W<sub>4</sub>Mo<sub>3</sub> [R-3m], -1.2% biaxial strain in the (0001) plane | PET-MAD-S 1.6 (machine-learned potential) | E<sub>strain</sub>: 5.529 meV per atom | average in-plane stress (tensile positive): -4.713 GPa
Cd<sub>4</sub>Zn<sub>4</sub>Se<sub>7</sub>Te [Pmm2], +3% shear strain between [001] and [100] | PET-OMat-S (machine-learned potential) | E<sub>strain</sub>: 2.014 meV per atom | stress in shear: 0.795 GPa
Zr<sub>5</sub>Sb<sub>4</sub> [P6<sub>3</sub>/mcm], -3% biaxial strain in the (11-20) plane | PET-OMAD-S (machine-learned potential) | E<sub>strain</sub>: 27.15 meV per atom | average in-plane stress (tensile positive): -7.065 GPa
Hf<sub>5</sub>TiC<sub>2</sub>N<sub>4</sub> [C2/m], +1% biaxial strain in the (001) plane | PET-MAD-S 1.6 (machine-learned potential) | E<sub>strain</sub>: 3.630 meV per atom | average in-plane stress (tensile positive): 4.911 GPa
CdZn<sub>5</sub>S<sub>6</sub> [R3], +4.5% uniaxial strain along [11-20] | PET-OMat-S+D3(BJ) (machine-learned potential) | E<sub>strain</sub>: 10.23 meV per atom | uniaxial stress (tension positive): 3.597 GPa
In<sub>6</sub>P<sub>4</sub>AsSb [P3m1], -3% biaxial strain in the (0001) plane, other dimensions held | r2SCAN meta-GGA | E<sub>strain</sub>: 24.58 meV per atom | average in-plane stress (tensile positive): -5.012 GPa
zircon-type scandium vanadate [I4<sub>1</sub>/amd], +3% biaxial strain in the (110) plane, other dimensions held | r2SCAN meta-GGA (remark: doubtful: two programs disagree under PBEsol) | E<sub>strain</sub>: 22.18 meV per atom
KCN<sub>5</sub>O<sub>2</sub> [Cc], -1% biaxial strain in the (001) plane | DFT (PBEsol) | E<sub>strain</sub>: 0.388 meV per atom | average in-plane stress (tensile positive): -0.221 GPa
HfFeAl<sub>5</sub> [P4/mmm], -2.4% biaxial strain in the (110) plane | rMS-RPBEl | E<sub>strain</sub>: 14.22 meV per atom | average in-plane stress (tensile positive): -5.895 GPa
BaBiSe2F [P4/nmm], +1.5% uniaxial strain along [110], other dimensions held | DFT (PBEsol) | E<sub>strain</sub>: 1.802 meV per atom | uniaxial stress (tension positive): 1.504 GPa
Pt<sub>5</sub>Ni<sub>4</sub>Co [P4/mmm], +5.4% shear strain between [110] and [001] | PET-OMat-S (machine-learned potential) | E<sub>strain</sub>: 13.63 meV per atom | stress in shear: 6.105 GPa
tungsten (W) [Fd-3m], +2.25% biaxial strain in the (001) plane, other dimensions held | EAM (force field) | E<sub>strain</sub>: 65.36 meV per atom | average in-plane stress (tensile positive): 24.15 GPa
Ti3AuIn2 [P4/mmm], -3% biaxial strain in the (001) plane | DFT (PBEsol) (remark: doubtful) | E<sub>strain</sub>: 16.05 meV per atom
Hf<sub>4</sub>Ti<sub>2</sub>SiGe<sub>3</sub> [Amm2], -1.2% uniaxial strain along [100] | MACE-MPA-0 (machine-learned potential) | E<sub>strain</sub>: 1.137 meV per atom | uniaxial stress (tension positive): -1.682 GPa
Sc<sub>3</sub>Cd<sub>2</sub>In [P4/mmm], +2.4% biaxial strain in the (100) plane | PET-OMat-S (machine-learned potential) | E<sub>strain</sub>: 4.488 meV per atom | average in-plane stress (tensile positive): 1.369 GPa
CsKAu<sub>2</sub>Cl<sub>8</sub> [C2], +1.5% shear strain between [010] and [001] | r2SCAN meta-GGA | E<sub>strain</sub>: 0.196 meV per atom | stress in shear: 0.127 GPa